Calculated properties

r²SCAN gives Ga at the In position (Ga_In) (site 2 of 4) in In7P5As2 [No. 119] (substituted fraction x = 1/14) a substitutional energy of -0.1 eV.

r²SCAN predicts that Tl at the Al position (Tl_Al) in silver aluminium oxide [No. 194] (substituted fraction x = 1/8) has a substitutional energy of 8.5 eV.

GGA-PBEsol gives B2 AlDy(110) surface (10.1 Å thick) (remark: doubtful: the run may have ended in a false, metastable or unconverged electronic or spin state) a γ_surf of 1.0 J/m².

r²SCAN gives Hf at the Ta position (Hf_Ta) (site 1 of 3) in Ta2S3 [No. 182] (substituted fraction x = 1/24) a DOS within ~0.4 eV of EF of 0.443 states/eV per atom.

rMS-RPBEl gives a neutral In-on-P antisite (In_P) (next to 1 Ga and 3 In) in GaIn7P4As4 [No. 25] (vs. pure elements, 32 atoms/cell) (remark: doubtful: it includes the strain energy of another functional's geometry) an E_form of 2.2 eV.

r²SCAN predicts that SnNiCuAg [No. 40] has a ΔEf of 0.1 eV atom⁻¹.

r²SCAN predicts that a neutral In vacancy defect (Vac_In) (next to 10 In and 2 Mg) in In7Mg [No. 225] (32-atom simulation cell, Mg-rich chemical potentials) (remark: doubtful) has an E_form of 0.1 eV.

r²SCAN gives GaZn2Au(110) surface [No. 123] (7.4 Å thick) (remark: doubtful) an E_vac − EF of 4.5 eV.

N12 predicts that Ga4CuNi2Y(10-10) surface [No. 166] (5.8 Å thick) (remark: doubtful: the cells may differ in a second way, such as a distortion that only some of them made, so their differences needn't come from the stated change) has an E_vac − EF of 3.7 eV.

r²SCAN predicts that Al3IrHf3Si2 [No. 189] has a unit-cell parameter a of 6.550 angstrom, a unit-cell edge length c of 3.984 angstrom, a density of 9.703 g/cc, an average nearest-neighbor distance ⟨dNN⟩ of 2.623 angstrom and a minimum distance between any two atoms of 2.539 angstrom.

sX-LDA gives SbVO4 [No. 109] a calculated energy gap between occupied and unoccupied states of 2.356 eV and a largest on-site spin moment of 1.946 μB.

MACE-MPA-0 (machine-learned potential) gives Ag3TeSe4 [No. 31] a lowest ω_opt(Γ) (< 0 if imaginary) of 24.53 cm^-1.